Relaxed structures from a DFT study of Fe on Ga's site at the Ga core of the 90° Shockley partial in GaSb (F-43m)

They can include metastable forms and reference structures, such as a clean host or a free molecule. Learned potentials proposed many of the starting structures, and made any amorphous part.

The defect in the dipole's cell (FeGa287Sb288, charge +1, net moment 4 μB), relaxed in r2SCAN:
576
Lattice="21.2393 -21.3152 0.0118 23.7565 21.3152 -0.032 0 0 17.3492" pbc="T T T"
Sb 22.121 -18.211 0.021
Ga 24.593 -17.307 0.023
Sb 24.483 -14.652 0.013
Sb 16.974 -14.643 0.015
Ga 19.483 -13.756 0.017
Ga 26.945 -13.712 0.007
Sb 11.882 -11.097 0.026
Sb 19.444 -11.094 0.01
Sb 26.916 -11.072 -0.001
Ga 21.952 -10.211 0.005
Sb 21.987 -7.551 0.001
Ga 16.98 -6.672 -0.002
Ga 24.492 -6.657 -0.002
Ga 31.918 -6.698 0.012
Ga 9.323 -6.562 0.026
Sb 24.614 -3.995 -0.006
Sb 31.969 -4.049 0.011
Sb 9.301 -3.89 0.041
Ga 4.152 -3.108 0.029
Ga 1.24 0.447 0.046
Ga 15.562 0.676 0.018
Sb 8.247 3.14 -0.003
Sb 22.852 3.105 -0.014
Sb 38.35 3.06 0.008
Ga 25.38 4.018 -0.011
Ga 40.847 4.013 -0.005
Sb 33.097 6.605 0.025
Sb 18.048 6.683 -0.011
Sb 25.5 6.674 -0.007
Ga 35.628 7.524 -0.002
Ga 20.544 7.558 -0.013
Ga 28.025 7.556 0
Sb 20.568 10.205 -0.004
Sb 28.07 10.22 -0.001
Ga 15.609 11.05 0.02
Ga 23.058 11.105 -0.01
Ga 30.589 11.114 0.016
Sb 23.024 13.761 -0.009
Sb 30.579 13.787 0.003
Ga 18.057 14.574 -0.017
Ga 25.518 14.654 -0.009
Sb 25.411 17.312 -0.012
Ga 20.405 18.18 -0.013
Sb 3.786 -0.45 0.119
Ga 8.688 0.493 0.118
Ga 33.074 3.913 0.069
Sb 15.585 13.685 0.064
Ga 34.469 -3.26 0.187
Sb 34.989 -0.681 0.695
Ga 11.951 0.7 1.774
Sb 37.626 -0.658 1.921
Sb 13.209 -3.913 1.99
Sb 30.62 -11.081 2.144
Ga 13.189 -6.578 2.129
Ga 15.801 -3.165 2.141
Sb 31.106 -0.496 2.116
Sb 23.731 -0.449 2.14
Ga 18.83 0.443 2.146
Ga 26.282 0.465 2.085
Ga 42.518 0.468 2.145
Sb 26.633 3.109 2.144
Sb 11.777 3.299 2.092
Ga 7.016 4.072 2.147
Ga 9.397 7.612 2.103
Sb 18.389 -18.197 2.184
Ga 20.878 -17.297 2.189
Sb 20.751 -14.646 2.181
Sb 28.178 -14.609 2.162
Ga 15.658 -13.802 2.184
Ga 23.241 -13.757 2.179
Sb 15.651 -11.116 2.175
Sb 23.2 -11.102 2.17
Ga 33.123 -10.282 2.156
Ga 10.622 -10.162 2.197
Ga 18.176 -10.221 2.182
Ga 25.687 -10.201 2.171
Sb 33.115 -7.658 2.161
Sb 25.716 -7.55 2.165
Sb 10.64 -7.468 2.182
Sb 18.216 -7.549 2.183
Ga 20.742 -6.67 2.172
Ga 28.208 -6.668 2.157
Sb 5.454 -3.963 2.211
Sb 20.872 -4.005 2.174
Sb 28.305 -4.013 2.156
Ga 38.007 -3.272 2.168
Ga 30.8 -3.153 2.182
Ga 23.396 -3.098 2.159
Ga 7.967 -3.037 2.203
Sb 16.286 -0.506 2.222
Sb 4.591 3.099 2.181
Sb 19.12 3.094 2.151
Ga 36.935 3.858 2.169
Ga 21.632 3.999 2.151
Ga 29.206 3.971 2.156
Ga 14.272 4.1 2.173
Sb 29.294 6.644 2.16
Sb 36.884 6.566 2.159
Sb 14.328 6.726 2.153
Sb 21.753 6.654 2.158
Ga 16.828 7.545 2.166
Ga 31.84 7.506 2.206
Ga 24.256 7.563 2.16
Sb 16.844 10.18 2.182
Sb 24.302 10.221 2.162
Sb 31.869 10.2 2.181
Ga 19.323 11.078 2.166
Ga 26.81 11.117 2.164
Sb 19.289 13.726 2.167
Sb 26.792 13.78 2.163
Ga 21.763 14.63 2.161
Ga 29.301 14.687 2.17
Sb 21.653 17.283 2.153
Ga 24.122 18.189 2.154
Sb 23.78 20.848 2.167
Ga 35.59 -6.814 2.273
Ga 5.108 0.459 2.264
Sb 34.288 3.01 2.291
Sb 35.563 -4.184 2.374
Sb 7.71 -0.361 2.429
Ga 33.551 0.446 2.609
Sb 12.621 -0.46 4.06
Ga 12.055 -3.097 4.231
Ga 38.658 0.45 4.204
Ga 29.874 0.45 4.236
Sb 16.97 -14.658 4.347
Sb 24.477 -14.658 4.348
Ga 19.481 -13.77 4.347
Ga 26.949 -13.758 4.347
Sb 19.449 -11.11 4.342
Sb 26.902 -11.115 4.337
Ga 14.399 -10.185 4.343
Ga 21.955 -10.222 4.339
Ga 29.381 -10.241 4.321
Sb 21.993 -7.563 4.333
Sb 29.381 -7.612 4.325
Sb 14.42 -7.499 4.322
Ga 31.882 -6.847 4.329
Ga 24.492 -6.659 4.33
Ga 16.96 -6.632 4.35
Sb 31.885 -4.231 4.325
Sb 24.613 -4.003 4.322
Ga 19.621 -3.102 4.334
Ga 27.116 -3.104 4.319
Sb 27.385 -0.452 4.293
Sb 41.232 -0.468 4.25
Ga 1.258 0.455 4.335
Ga 22.505 0.455 4.323
Sb 15.434 3.115 4.307
Sb 22.852 3.102 4.317
Sb 38.319 3.092 4.322
Ga 17.932 3.993 4.327
Ga 25.385 4.008 4.311
Ga 40.844 3.999 4.312
Ga 10.602 4.188 4.321
Sb 18.028 6.642 4.334
Sb 25.508 6.67 4.321
Sb 10.629 6.796 4.277
Ga 20.521 7.535 4.326
Ga 35.629 7.503 4.339
Ga 13.121 7.599 4.331
Ga 28.034 7.561 4.323
Sb 13.119 10.222 4.332
Sb 20.558 10.184 4.329
Sb 28.085 10.232 4.327
Ga 23.046 11.093 4.331
Ga 30.609 11.139 4.339
Sb 23.013 13.748 4.33
Sb 30.617 13.825 4.333
Ga 18.056 14.595 4.345
Ga 25.505 14.64 4.328
Sb 25.385 17.295 4.327
Ga 20.413 18.196 4.317
Sb 22.127 -18.209 4.357
Ga 24.599 -17.306 4.362
Sb 11.881 -11.113 4.358
Ga 9.386 -6.521 4.36
Sb 39.22 -4.074 4.362
Sb 17.056 -3.955 4.357
Sb 9.384 -3.812 4.362
Ga 4.113 -3.12 4.362
Sb 3.77 -0.459 4.362
Sb 19.936 -0.448 4.375
Ga 15.106 0.475 4.382
Sb 30.433 3.065 4.352
Sb 8.174 3.233 4.356
Sb 33.09 6.592 4.407
Ga 15.619 11.033 4.361
Sb 15.605 13.659 4.403
Ga 34.294 -3.287 4.539
Ga 33.056 3.898 4.466
Ga 8.771 0.669 4.728
Sb 33.806 -0.694 5.063
Ga 11.019 0.66 5.811
Sb 31.154 -0.668 6.255
Sb 37.672 -0.505 6.438
Ga 42.499 0.451 6.425
Sb 11.8 3.154 6.401
Sb 18.361 -18.211 6.518
Ga 20.857 -17.315 6.523
Sb 20.739 -14.66 6.52
Sb 28.175 -14.606 6.532
Ga 15.707 -13.757 6.518
Ga 23.232 -13.772 6.519
Sb 15.679 -11.089 6.505
Sb 23.19 -11.116 6.51
Sb 30.621 -11.078 6.494
Ga 33.115 -10.25 6.515
Ga 10.623 -10.179 6.528
Ga 18.198 -10.21 6.508
Ga 25.676 -10.218 6.503
Sb 25.7 -7.57 6.5
Sb 33.111 -7.624 6.524
Sb 10.63 -7.484 6.53
Sb 18.237 -7.547 6.498
Ga 20.757 -6.665 6.498
Ga 28.19 -6.704 6.495
Ga 13.17 -6.585 6.505
Sb 28.257 -4.062 6.494
Sb 5.426 -4.01 6.52
Sb 20.884 -4.005 6.487
Sb 13.21 -3.892 6.504
Ga 30.747 -3.269 6.473
Ga 37.966 -3.17 6.51
Ga 7.922 -3.063 6.524
Ga 23.407 -3.101 6.489
Ga 15.8 -3.033 6.539
Sb 23.731 -0.451 6.482
Ga 26.245 0.481 6.473
Sb 4.579 3.11 6.527
Sb 19.119 3.085 6.496
Sb 26.608 3.122 6.491
Ga 14.278 4.026 6.484
Ga 21.632 3.989 6.486
Ga 29.163 4.006 6.489
Ga 37.041 3.985 6.529
Sb 21.751 6.648 6.493
Sb 14.323 6.667 6.482
Sb 29.276 6.668 6.502
Sb 36.951 6.652 6.506
Ga 16.813 7.53 6.506
Ga 24.256 7.548 6.491
Ga 31.815 7.542 6.542
Ga 9.402 7.609 6.469
Sb 16.842 10.17 6.528
Sb 24.298 10.206 6.496
Sb 31.857 10.221 6.518
Ga 19.326 11.06 6.499
Ga 26.805 11.094 6.497
Sb 19.301 13.704 6.498
Sb 26.776 13.755 6.496
Ga 21.766 14.642 6.497
Ga 29.282 14.646 6.497
Sb 21.658 17.299 6.492
Ga 24.13 18.203 6.495
Sb 23.809 20.865 6.472
Ga 35.598 -6.801 6.577
Sb 35.57 -4.171 6.646
Sb 7.324 -0.446 6.641
Ga 4.847 0.449 6.579
Ga 18.654 0.447 6.551
Sb 34.52 3.06 6.636
Ga 7.015 4.074 6.551
Sb 16.048 -0.365 6.706
Ga 35.244 0.49 6.945
Sb 11.04 -0.427 8.277
Ga 30.136 0.454 8.533
Ga 11.706 -3.026 8.574
Sb 20.008 -0.467 8.636
Sb 27.549 -0.452 8.574
Sb 41.396 -0.468 8.635
Ga 38.911 0.434 8.559
Ga 22.521 0.458 8.634
Sb 30.469 3.095 8.63
Ga 10.666 4.101 8.585
Sb 10.637 6.726 8.616
Ga 13.12 7.568 8.647
Sb 22.112 -18.213 8.697
Ga 24.583 -17.31 8.7
Sb 24.48 -14.654 8.69
Sb 16.976 -14.649 8.691
Ga 19.485 -13.761 8.69
Ga 26.941 -13.713 8.686
Sb 11.881 -11.102 8.702
Sb 19.449 -11.101 8.68
Sb 26.915 -11.072 8.676
Ga 14.407 -10.207 8.675
Ga 21.955 -10.214 8.678
Ga 29.4 -10.188 8.659
Sb 21.992 -7.554 8.67
Sb 14.447 -7.529 8.651
Sb 29.424 -7.548 8.668
Ga 16.985 -6.661 8.666
Ga 24.495 -6.656 8.669
Ga 31.919 -6.699 8.685
Ga 9.307 -6.633 8.703
Sb 39.211 -4.101 8.655
Sb 9.208 -3.968 8.712
Sb 17.108 -3.997 8.651
Sb 24.619 -3.995 8.66
Sb 31.969 -4.048 8.685
Ga 4.152 -3.109 8.706
Ga 19.657 -3.117 8.657
Ga 27.126 -3.093 8.658
Ga 1.229 0.445 8.723
Sb 8.256 3.107 8.677
Sb 22.852 3.104 8.657
Sb 38.351 3.059 8.683
Sb 15.513 3.231 8.667
Ga 33.072 3.911 8.742
Ga 25.377 4.015 8.66
Ga 40.849 4.009 8.671
Ga 17.99 4.06 8.661
Sb 33.096 6.603 8.699
Sb 18.065 6.69 8.671
Sb 25.497 6.67 8.666
Ga 28.021 7.549 8.674
Ga 35.628 7.519 8.673
Ga 20.55 7.569 8.664
Sb 13.122 10.191 8.654
Sb 20.575 10.213 8.672
Sb 28.062 10.211 8.674
Ga 15.607 11.051 8.695
Ga 23.062 11.11 8.665
Ga 30.581 11.094 8.691
Sb 15.585 13.685 8.739
Sb 23.025 13.764 8.666
Sb 30.556 13.763 8.678
Ga 18.057 14.575 8.658
Ga 25.518 14.654 8.667
Sb 25.412 17.311 8.664
Ga 20.406 18.182 8.662
Sb 3.771 -0.454 8.796
Ga 8.57 0.427 8.791
Ga 34.47 -3.259 8.861
Ga 14.922 0.674 8.989
Sb 34.989 -0.681 9.37
Ga 12.65 0.667 10.046
Sb 37.627 -0.657 10.596
Sb 13.23 -3.867 10.692
Ga 26.292 0.466 10.748
Sb 11.871 3.163 10.712
Sb 28.18 -14.618 10.833
Sb 15.654 -11.12 10.849
Sb 23.2 -11.102 10.846
Sb 30.619 -11.082 10.817
Ga 33.12 -10.278 10.829
Ga 18.18 -10.228 10.849
Ga 25.685 -10.198 10.846
Sb 33.114 -7.654 10.836
Sb 18.224 -7.558 10.843
Sb 25.715 -7.547 10.839
Ga 20.748 -6.673 10.839
Ga 28.206 -6.662 10.834
Ga 13.179 -6.561 10.781
Sb 20.885 -4.009 10.829
Sb 28.302 -4.008 10.831
Ga 38.007 -3.271 10.843
Ga 15.858 -3.068 10.798
Ga 23.406 -3.098 10.825
Sb 31.1 -0.495 10.789
Sb 16.425 -0.449 10.848
Sb 23.749 -0.448 10.789
Ga 18.911 0.447 10.835
Ga 42.524 0.468 10.828
Sb 19.152 3.101 10.825
Sb 26.636 3.111 10.816
Ga 36.935 3.857 10.845
Ga 21.648 4.006 10.829
Ga 29.207 3.972 10.83
Ga 7.014 4.059 10.806
Ga 14.278 4.16 10.791
Sb 29.295 6.645 10.835
Sb 36.883 6.565 10.835
Sb 21.764 6.659 10.832
Sb 14.35 6.766 10.834
Ga 9.399 7.61 10.77
Ga 16.845 7.569 10.838
Ga 24.263 7.566 10.835
Sb 24.306 10.224 10.838
Ga 19.332 11.092 10.84
Ga 26.812 11.117 10.841
Sb 19.294 13.736 10.842
Sb 26.791 13.779 10.84
Ga 21.769 14.637 10.836
Sb 21.657 17.289 10.828
Ga 24.126 18.192 10.831
Sb 18.388 -18.199 10.862
Ga 20.876 -17.298 10.867
Sb 20.751 -14.647 10.857
Ga 15.658 -13.806 10.858
Ga 23.24 -13.757 10.854
Ga 10.626 -10.165 10.875
Sb 10.638 -7.468 10.867
Ga 35.589 -6.812 10.947
Sb 5.46 -3.972 10.884
Ga 30.798 -3.153 10.856
Ga 7.973 -3.036 10.937
Ga 5.077 0.454 10.95
Sb 4.586 3.096 10.855
Ga 31.841 7.507 10.882
Sb 16.855 10.199 10.857
Sb 31.87 10.201 10.858
Ga 29.301 14.679 10.852
Sb 23.79 20.851 10.855
Sb 35.562 -4.183 11.049
Sb 34.285 3.01 10.966
Sb 7.664 -0.371 11.125
Ga 33.547 0.446 11.282
Sb 12.672 -0.381 12.578
Ga 12.113 -2.999 12.94
Sb 41.232 -0.467 12.928
Ga 29.87 0.452 12.911
Ga 38.657 0.45 12.88
Sb 15.45 3.11 12.922
Ga 10.644 4.141 12.885
Sb 10.641 6.763 12.92
Sb 22.128 -18.208 13.036
Ga 24.6 -17.306 13.036
Sb 16.97 -14.657 13.023
Sb 24.477 -14.657 13.024
Ga 19.481 -13.768 13.022
Ga 26.949 -13.759 13.013
Sb 11.883 -11.107 13.037
Sb 19.448 -11.108 13.016
Sb 26.902 -11.115 13.009
Ga 14.398 -10.171 13.005
Ga 21.954 -10.22 13.013
Ga 29.38 -10.24 12.991
Sb 21.991 -7.561 13.007
Sb 29.379 -7.61 13
Sb 14.42 -7.481 12.982
Ga 31.881 -6.845 13.005
Ga 24.491 -6.656 13.005
Ga 16.971 -6.647 13.005
Sb 31.882 -4.229 13.001
Sb 39.22 -4.072 13.037
Sb 17.09 -3.98 12.987
Sb 24.611 -4 12.996
Ga 4.121 -3.119 13.04
Ga 19.65 -3.113 12.994
Ga 27.114 -3.101 12.996
Sb 20.063 -0.466 13.013
Sb 27.381 -0.447 12.968
Ga 1.269 0.457 13.028
Ga 15.162 0.451 12.963
Ga 22.589 0.458 12.997
Sb 22.873 3.11 12.993
Sb 30.432 3.066 13.028
Sb 38.319 3.093 12.998
Sb 8.194 3.229 13.008
Ga 17.934 3.997 12.983
Ga 25.399 4.015 12.99
Ga 40.843 3.999 12.989
Sb 18.039 6.647 13.002
Sb 25.517 6.677 12.997
Ga 20.529 7.54 12.998
Ga 35.629 7.508 13.015
Ga 13.116 7.614 12.992
Ga 28.041 7.568 12.999
Sb 13.116 10.233 13.009
Sb 20.563 10.189 13.002
Sb 28.092 10.239 13.003
Ga 15.618 11.038 13.033
Ga 23.05 11.097 13.006
Ga 30.616 11.149 13.017
Sb 23.017 13.752 13.006
Sb 30.63 13.837 13.012
Ga 18.057 14.597 13.02
Ga 25.509 14.643 13.006
Sb 25.391 17.298 13
Ga 20.414 18.198 12.993
Ga 9.401 -6.497 13.05
Sb 9.429 -3.787 13.064
Sb 3.785 -0.457 13.069
Ga 33.056 3.9 13.142
Sb 33.091 6.595 13.083
Sb 15.605 13.663 13.078
Ga 34.291 -3.286 13.215
Ga 8.779 0.664 13.39
Sb 33.801 -0.693 13.738
Ga 11.08 0.728 14.372
Sb 31.149 -0.668 14.93
Sb 11.795 3.203 15.04
Ga 30.744 -3.269 15.15
Sb 37.668 -0.506 15.111
Ga 42.497 0.453 15.103
Ga 14.269 4.04 15.059
Sb 14.326 6.679 15.142
Ga 9.411 7.598 15.107
Sb 18.362 -18.209 15.195
Ga 20.859 -17.311 15.201
Sb 20.738 -14.656 15.196
Sb 28.179 -14.6 15.198
Ga 23.232 -13.769 15.193
Ga 15.705 -13.748 15.19
Sb 15.675 -11.079 15.173
Sb 23.188 -11.113 15.186
Sb 30.625 -11.086 15.158
Ga 10.629 -10.154 15.206
Ga 18.196 -10.208 15.182
Ga 25.675 -10.217 15.176
Ga 33.115 -10.247 15.192
Sb 25.697 -7.568 15.176
Sb 33.11 -7.622 15.201
Sb 10.652 -7.456 15.214
Sb 18.234 -7.546 15.172
Ga 20.755 -6.668 15.174
Ga 28.188 -6.704 15.171
Ga 13.192 -6.534 15.163
Sb 28.253 -4.062 15.171
Sb 5.436 -3.997 15.194
Sb 20.886 -4.009 15.164
Sb 13.229 -3.852 15.212
Ga 37.965 -3.17 15.185
Ga 7.944 -3.078 15.238
Ga 15.825 -3.147 15.175
Ga 23.41 -3.101 15.169
Sb 16.274 -0.487 15.156
Sb 23.754 -0.453 15.178
Ga 18.83 0.447 15.17
Ga 26.262 0.483 15.162
Sb 4.593 3.115 15.198
Sb 19.133 3.096 15.154
Sb 26.616 3.126 15.171
Ga 21.647 3.999 15.161
Ga 29.168 4.011 15.167
Ga 37.04 3.988 15.204
Ga 7.027 4.084 15.194
Sb 21.759 6.655 15.166
Sb 29.281 6.674 15.179
Sb 36.95 6.655 15.181
Ga 16.816 7.537 15.166
Ga 24.264 7.554 15.167
Ga 31.82 7.552 15.219
Sb 16.843 10.175 15.199
Sb 24.304 10.212 15.171
Sb 31.866 10.233 15.195
Ga 19.327 11.061 15.171
Ga 26.811 11.102 15.173
Sb 19.301 13.705 15.173
Sb 26.785 13.762 15.172
Ga 21.766 14.642 15.171
Ga 29.292 14.659 15.177
Sb 21.659 17.299 15.166
Ga 24.131 18.203 15.169
Sb 23.806 20.865 15.153
Ga 35.597 -6.8 15.252
Sb 35.569 -4.171 15.321
Sb 7.401 -0.444 15.349
Ga 4.906 0.46 15.275
Sb 34.519 3.062 15.311
Ga 35.24 0.49 15.619
Sb 11.208 -0.434 16.89
Ga 38.906 0.434 17.231
Ga 30.139 0.454 17.214
Ga 10.644 4.142 17.219
Ga 14.407 -10.198 17.347
Ga 29.404 -10.197 17.327
Sb 29.426 -7.555 17.34
Sb 14.441 -7.523 17.321
Sb 39.21 -4.102 17.329
Sb 17.114 -4.009 17.337
Ga 19.66 -3.128 17.339
Ga 27.123 -3.093 17.337
Fe 11.791 -2.999 17.272
Sb 20.017 -0.477 17.334
Sb 27.552 -0.453 17.263
Sb 41.389 -0.47 17.307
Ga 22.532 0.459 17.328
Sb 30.471 3.095 17.307
Sb 15.444 3.269 17.306
Ga 17.985 4.046 17.324
Sb 10.632 6.757 17.281
Ga 13.123 7.565 17.312
Sb 13.126 10.189 17.33
